Computed values

formula	case	method	remark	oxygen-17 quadrupolar coupling C_Q [MHz]	EFG asymmetry parameter η
low-density amorphous InGaZnO4 (5.53 g/cm³)	O atom (bonded to 1 Ga and 2 Zn; 2.83 Å from the defect) at an O vacancy holding one H (charge +1; as H on metal; the missing O was bonded to 1 Ga and 2 Zn; nearest metals Zn at 2.1 Å, Ga at 2.2 Å, Zn at 2.5 Å, Zn at 3.3 Å and Ga at 3.8 Å)	r2SCAN meta-GGA	such values missed their lab check; a learned potential made the glass; includes a lasting rearrangement of the glass	4.22	0.55